According to r2SCAN meta-GGA, the zinc blende CuCl(110) surface (F-43m) has a surface energy per unit area of 0.1 J m-2. At the r2SCAN meta-GGA level, AlGe5 (Cmmm) shows a net magnetization of 0.0 μB per atom. According to r2SCAN meta-GGA, DyFe6Ga6 (Immm) (remark: 4f moments left out) has a net magnetization of 1.0 μB per atom. According to r2SCAN meta-GGA, NbCoPd4 (Amm2) has an average volume per atom of 15 Å3/atom. At the DFT (PBEsol) level, Ti2Cr2GaC3 (P6_3/mmc) shows a K_0 of 202 GPa. At the r2SCAN+rVV10 level, Mg3As2 (P6_3/mmc) shows a formation energy from the elements of -0.7 eV per atom. When Mg3As2 (phase not stated) is measured, the formation enthalpy is -88.8 kcal/mol, or -0.77 eV/atom (298 K). According to r2SCAN meta-GGA, the Co3Si5(10-11) surface (R-3m) (no spin) has a surface energy per unit area of 1.7 J m-2. At the r2SCAN+rVV10 level, TbSn3Bi5 (R3m) shows a formation energy from the elements of -0.1 eV per atom. According to r2SCAN+U, Y3MnO6 (C2/c) has a largest local moment of 3.27 Bohr magnetons, a saturation magnetization of 0.00 T and a magnetic energy difference ΔE = E_other − E_FM (lowest-energy other order) of -7 meV per magnetic atom. According to r2SCAN+U, Ni2InGaO5 (Pbam) has a calculated density of 7.00 g/cc and an energy relative to the most stable decomposition products of 89 meV atom⁻¹. According to r2SCAN meta-GGA, Ba3LaCuAs4 (Pc) has an average volume per atom of 32 Å3/atom. At the r2SCAN+rVV10 level, Rb5K4Pt2C4I5 (C2) shows a K_0 of 23 GPa. According to r2SCAN meta-GGA, YMn2O4 (R3m) has a formation energy from the elements of -2.7 eV per atom. At the PBEsol+DMFT at 600 K with a fixed double counting level, MgNb3Fe2Co2Al16 (P4/mmm) (double counting: fixed, bands: pbesol, kelvin: 600) shows a relative DMFT spectral weight of the magnetic ions at the poorer gap edge (taken as 0 for no gap or a gap set by a wide band) of 0.00 %. At the r2SCAN meta-GGA level, CaAu3BiF2 (P4/nmm) shows a formation energy from the elements of -1.5 eV per atom. At the DFT (PBEsol) level, the CoZn(102) surface (Pnma) shows a work function Φ of 4.8 eV. At the HSEsol level, spinel Y2MgS4 shows a calculated energy gap of 2.7 eV. Experimentally, Y2MgS4 (phase not stated) has a band gap of 2.38 eV (monoclinic). At the r2SCAN+rVV10 level, Ag2InSbO6 (Fmmm) shows a net magnetization of 0.0 μB per atom. According to r2SCAN+U, Cr2O3(PO4) (P1) has a largest local moment of 2.31 Bohr magnetons, a saturation magnetization of 0.26 T and a magnetic energy difference ΔE = E_other − E_FM (lowest-energy other order) of 1 meV per magnetic atom. According to r2SCAN meta-GGA, Nb3Mo2C (C2/m) has a calculated density of 8.81 g/cc, an energy relative to the most stable decomposition products of 44 meV atom⁻¹, a crystal binding energy relative to isolated atoms of 6.67 eV per atom and a density of states at the Fermi energy of 0.49 per eV per atom. At the r2SCAN meta-GGA level, Sn7Ge3 (P-1) shows a formation energy from the elements of 0.0 eV per atom. At the vdW-DF3-opt2 level, LaBiOSeS (P4/nmm) shows a formation energy from the elements of -1.8 eV per atom. At the r2SCAN meta-GGA level, TaW2N5 (P2_1/c) shows a formation energy from the elements of -0.7 eV per atom. According to r2SCAN meta-GGA, La2ScNiPt2C4 (Cmcm) has an average volume per atom of 16 Å3/atom.